Calculated properties

## free pair of neutral boron and platinum atoms, energies in the center-of-mass system, collision at zero impact parameter, lowest state found
scalar-relativistic PBE0 results
remark: not checked against measurements; lacks spin-orbit coupling, which matters here
apsis of the collision at 1 eV: 1.324 Å
apsis of the collision at 3 eV: 1.283 Å
apsis of the collision at 10 eV: 1.183 Å
apsis of the collision at 30 eV: 1.032 Å
apsis of the collision at 100 eV: 0.827 Å

## free pair of neutral palladium and tantalum atoms, energies in the center-of-mass system, collision at zero impact parameter, lowest state found
scalar-relativistic PBE0 results
remark: not checked against measurements; lacks spin-orbit coupling, which matters here
apsis of the collision at 1 eV: 1.810 Å
apsis of the collision at 3 eV: 1.735 Å
apsis of the collision at 10 eV: 1.590 Å
apsis of the collision at 30 eV: 1.405 Å
apsis of the collision at 100 eV: 1.169 Å

## free pair of neutral palladium and iodine atoms, energies in the center-of-mass system, collision at zero impact parameter, lowest state found
scalar-relativistic PBE0 results
remark: not checked against measurements
apsis of the collision at 1 eV: 1.960 Å
apsis of the collision at 3 eV: 1.871 Å
apsis of the collision at 10 eV: 1.698 Å
apsis of the collision at 30 eV: 1.485 Å
apsis of the collision at 100 eV: 1.223 Å
apsis of the collision at 300 eV: 0.981 Å

## free pair of neutral manganese and indium atoms, energies in the center-of-mass system, collision at zero impact parameter, lowest state found
scalar-relativistic ωB97M-V results
remark: not checked against measurements
apsis of the collision at 1 eV: 2.203 Å
apsis of the collision at 3 eV: 1.987 Å
apsis of the collision at 10 eV: 1.678 Å
apsis of the collision at 30 eV: 1.408 Å
apsis of the collision at 100 eV: 1.105 Å
apsis of the collision at 300 eV: 0.840 Å

## an isolated pair of neutral S and Ga atoms, lowest electronic state found, head-on collision, by centre-of-mass energy
scalar-relativistic PBE0 results
remark: not checked against measurements
apsis of the collision at 1000 eV: 0.4949 Å
apsis of the collision at 3000 eV: 0.3282 Å

## free pair of neutral zirconium and mercury atoms, energies in the center-of-mass system, collision at zero impact parameter, lowest state found
scalar-relativistic ωB97M-V results
remark: not checked against measurements
apsis of the collision at 1 eV: 2.378 Å
apsis of the collision at 3 eV: 2.136 Å
apsis of the collision at 10 eV: 1.830 Å
apsis of the collision at 30 eV: 1.535 Å
apsis of the collision at 100 eV: 1.228 Å
apsis of the collision at 300 eV: 0.976 Å

## free pair of neutral cobalt and copper atoms, energies in the center-of-mass system, collision at zero impact parameter, lowest state found
scalar-relativistic PBE0 results
remark: not checked against measurements
apsis of the collision at 1000 eV: 0.527 Å
apsis of the collision at 3000 eV: 0.377 Å

## free pair of neutral phosphorus and rhenium atoms, energies in the center-of-mass system, collision at zero impact parameter, lowest state found
scalar-relativistic PBE0 results
remark: not checked against measurements; lacks spin-orbit coupling, which matters here
apsis of the collision at 1 eV: 1.667 Å
apsis of the collision at 3 eV: 1.612 Å
apsis of the collision at 10 eV: 1.484 Å
apsis of the collision at 30 eV: 1.299 Å
apsis of the collision at 100 eV: 1.040 Å
apsis of the collision at 300 eV: 0.809 Å

## free pair of neutral vanadium and arsenic atoms, energies in the center-of-mass system, collision at zero impact parameter, lowest state found
scalar-relativistic LDA results
remark: not checked against measurements
apsis of the collision at 1000 eV: 0.536 Å
apsis of the collision at 3000 eV: 0.377 Å

## free pair of neutral tellurium and mercury atoms, energies in the center-of-mass system, collision at zero impact parameter, lowest state found
scalar-relativistic PBE0 results
remark: not checked against measurements
apsis of the collision at 1 eV: 2.189 Å
apsis of the collision at 3 eV: 2.032 Å
apsis of the collision at 10 eV: 1.804 Å
apsis of the collision at 30 eV: 1.562 Å
apsis of the collision at 100 eV: 1.284 Å
apsis of the collision at 300 eV: 1.037 Å

## free pair of neutral strontium and tungsten atoms, energies in the center-of-mass system, collision at zero impact parameter, lowest state found
scalar-relativistic r2SCAN results
remark: not checked against measurements; lacks spin-orbit coupling, which matters here
apsis of the collision at 1 eV: 2.198 Å
apsis of the collision at 3 eV: 1.982 Å
apsis of the collision at 10 eV: 1.702 Å
apsis of the collision at 30 eV: 1.463 Å
apsis of the collision at 100 eV: 1.183 Å

## an isolated pair of neutral K and Sn atoms, lowest electronic state found, head-on collision, by centre-of-mass energy
scalar-relativistic PBE0 results
remark: not checked against measurements
apsis of the collision at 1 eV: 2.311 Å
apsis of the collision at 3 eV: 2.106 Å
apsis of the collision at 10 eV: 1.761 Å
apsis of the collision at 30 eV: 1.451 Å
apsis of the collision at 100 eV: 1.122 Å
apsis of the collision at 300 eV: 0.841 Å

## free pair of neutral chlorine and platinum atoms, energies in the center-of-mass system, collision at zero impact parameter, lowest state found
scalar-relativistic LDA results
remark: not checked against measurements; lacks spin-orbit coupling, which matters here
apsis of the collision at 1 eV: 1.626 Å
apsis of the collision at 3 eV: 1.575 Å
apsis of the collision at 10 eV: 1.458 Å
apsis of the collision at 30 eV: 1.286 Å
apsis of the collision at 100 eV: 1.052 Å

## free pair of neutral vanadium and antimony atoms, energies in the center-of-mass system, collision at zero impact parameter, lowest state found
scalar-relativistic CCSD(T) results
remark: not checked against measurements
apsis of the collision at 1000 eV: 0.611 Å
apsis of the collision at 3000 eV: 0.4281 Å

## free pair of neutral zirconium and rhodium atoms, energies in the center-of-mass system, collision at zero impact parameter, lowest state found
scalar-relativistic ωB97M-V results
remark: not checked against measurements
apsis of the collision at 1 eV: 1.653 Å
apsis of the collision at 3 eV: 1.604 Å
apsis of the collision at 10 eV: 1.492 Å
apsis of the collision at 30 eV: 1.333 Å
apsis of the collision at 100 eV: 1.115 Å
apsis of the collision at 300 eV: 0.905 Å

## free pair of neutral argon and tungsten atoms, energies in the center-of-mass system, collision at zero impact parameter, lowest state found
scalar-relativistic r2SCAN results
remark: not checked against measurements
apsis of the collision at 300 eV: 0.836 Å
apsis of the collision at 1000 eV: 0.598 Å
apsis of the collision at 3000 eV: 0.4239 Å

## free pair of neutral fluorine and manganese atoms, energies in the center-of-mass system, collision at zero impact parameter, lowest state found
scalar-relativistic ωB97M-V results
remark: not checked against measurements
apsis of the collision at 1000 eV: 0.390 Å
apsis of the collision at 3000 eV: 0.2425 Å

## free pair of neutral lithium and sodium atoms, energies in the center-of-mass system, collision at zero impact parameter, lowest state found
scalar-relativistic r2SCAN results
remark: not checked against measurements
apsis of the collision at 1000 eV: 0.1811 Å
apsis of the collision at 3000 eV: 0.0927 Å

## free pair of neutral lutetium and thallium atoms, energies in the center-of-mass system, collision at zero impact parameter, lowest state found
scalar-relativistic MP2 results
remark: not checked against measurements; lacks spin-orbit coupling, which matters here
apsis of the collision at 1 eV: 2.219 Å
apsis of the collision at 3 eV: 2.077 Å
apsis of the collision at 10 eV: 1.835 Å
apsis of the collision at 30 eV: 1.566 Å
apsis of the collision at 100 eV: 1.266 Å

## an isolated pair of neutral Fe and Pd atoms, lowest electronic state found, head-on collision, by centre-of-mass energy
scalar-relativistic r2SCAN results
remark: not checked against measurements
apsis of the collision at 1 eV: 1.711 Å
apsis of the collision at 3 eV: 1.637 Å
apsis of the collision at 10 eV: 1.481 Å
apsis of the collision at 30 eV: 1.280 Å
apsis of the collision at 100 eV: 1.029 Å
apsis of the collision at 300 eV: 0.810 Å

## free pair of neutral neon and cobalt atoms, energies in the center-of-mass system, collision at zero impact parameter, lowest state found
scalar-relativistic r2SCAN results
remark: not checked against measurements; r2SCAN's free Co atom has a configuration that isn't the lowest in CCSD(T)
apsis of the collision at 1 eV: 1.786 Å
apsis of the collision at 3 eV: 1.550 Å
apsis of the collision at 10 eV: 1.294 Å
apsis of the collision at 30 eV: 1.070 Å
apsis of the collision at 100 eV: 0.818 Å

## an isolated pair of neutral Be and Ni atoms, lowest electronic state found, head-on collision, by centre-of-mass energy
scalar-relativistic Hartree-Fock results
remark: not checked against measurements
apsis of the collision at 3 eV: 1.597 Å
apsis of the collision at 10 eV: 1.200 Å
apsis of the collision at 30 eV: 0.898 Å
apsis of the collision at 100 eV: 0.661 Å
apsis of the collision at 300 eV: 0.4671 Å
apsis of the collision at 1000 eV: 0.2917 Å

## free pair of neutral nickel and bismuth atoms, energies in the center-of-mass system, collision at zero impact parameter, lowest state found
scalar-relativistic r2SCAN results
remark: not checked against measurements
apsis of the collision at 1000 eV: 0.671 Å
apsis of the collision at 3000 eV: 0.4931 Å

## free pair of neutral silicon and calcium atoms, energies in the center-of-mass system, collision at zero impact parameter, lowest state found
scalar-relativistic Hartree-Fock results
remark: not checked against measurements
apsis of the collision at 1 eV: 2.169 Å
apsis of the collision at 3 eV: 1.996 Å
apsis of the collision at 10 eV: 1.602 Å
apsis of the collision at 30 eV: 1.261 Å
apsis of the collision at 100 eV: 0.960 Å
apsis of the collision at 300 eV: 0.670 Å

## an isolated pair of neutral He and Zr atoms, lowest electronic state found, head-on collision, by centre-of-mass energy
scalar-relativistic CCSD(T) results
remark: not checked against measurements
apsis of the collision at 1000 eV: 0.2559 Å
apsis of the collision at 3000 eV: 0.1446 Å

## free pair of neutral selenium and hafnium atoms, energies in the center-of-mass system, collision at zero impact parameter, lowest state found
scalar-relativistic CCSD(T) results
remark: not checked against measurements; lacks spin-orbit coupling, which matters here; less sure, as one determinant describes the pair poorly
apsis of the collision at 100 eV: 1.148 Å

## an isolated pair of neutral Te and Au atoms, lowest electronic state found, head-on collision, by centre-of-mass energy
scalar-relativistic Hartree-Fock results
remark: not checked against measurements
apsis of the collision at 1000 eV: 0.773 Å
apsis of the collision at 3000 eV: 0.568 Å

## free pair of neutral niobium and bismuth atoms, energies in the center-of-mass system, collision at zero impact parameter, lowest state found
scalar-relativistic CCSD(T) results
remark: not checked against measurements
apsis of the collision at 1000 eV: 0.747 Å
apsis of the collision at 3000 eV: 0.544 Å

## free pair of neutral carbon and silver atoms, energies in the center-of-mass system, collision at zero impact parameter, lowest state found
scalar-relativistic ωB97M-V results
remark: not checked against measurements
apsis of the collision at 1000 eV: 0.4129 Å
apsis of the collision at 3000 eV: 0.2656 Å

## free pair of neutral oxygen and rubidium atoms, energies in the center-of-mass system, collision at zero impact parameter, lowest state found
scalar-relativistic CCSD(T) results
remark: not checked against measurements
apsis of the collision at 1 eV: 1.594 Å
apsis of the collision at 3 eV: 1.487 Å
apsis of the collision at 10 eV: 1.284 Å
apsis of the collision at 30 eV: 1.073 Å
apsis of the collision at 100 eV: 0.847 Å
apsis of the collision at 300 eV: 0.640 Å

## free pair of neutral rubidium and silver atoms, energies in the center-of-mass system, collision at zero impact parameter, lowest state found
scalar-relativistic PBE0 results
remark: not checked against measurements
apsis of the collision at 1000 eV: 0.671 Å
apsis of the collision at 3000 eV: 0.4741 Å

## free pair of neutral aluminum and zinc atoms, energies in the center-of-mass system, collision at zero impact parameter, lowest state found
scalar-relativistic MP2 results
remark: not checked against measurements
apsis of the collision at 1000 eV: 0.4571 Å
apsis of the collision at 3000 eV: 0.3034 Å